Calculated properties

formula; symmetry; system; functional; remark; surface energy γ [J/m^2]
Mg4ZnO5; Immm; (001) facet, 22.6 Å film; SevenNet-l3i5 (machine-learned potential); -; 2.05
CuTe (copper monotelluride); Fm-3m; (110) facet, 3.8 Å film; r2SCAN; doubtful: it includes the strain energy of another functional's geometry; 0.51
RuO2; P42/mnm; (100) surface, 4.5 Å film; PBEsol; -; 1.67
FeIr3; Pm-3m; (111) facet, 8.7 Å film; PBE; doubtful: it includes the strain energy of another functional's geometry; 2.30
CoAg; R-3m; (11-20) facet, 8.1 Å film; EAM (force field); -; 1.31
GaAlN2; P3m1; (11-20) surface, 6.3 Å film; PBE+D3(BJ); doubtful: it includes the strain energy of another functional's geometry; 2.34
Pt5PdSi3; C2; (100) surface, 18.4 Å film; r2SCAN; doubtful: it includes the strain energy of another functional's geometry; 1.51
LaAgO2; R-3m; (11-20) facet, 3.8 Å film; PBEsol; -; 0.65